Simulation summary

crystal, symmetry, method, hole effective mass m_h* harmonically averaged over directions [mₑ]
rock-salt BaSe, Fm3̄m, rSCAN, 0.526